Computed values

At the rigid-ion Morse (force field) level, SnSiGeO₆ [#1] shows a cell volume per atom of 16.2 Å3/atom.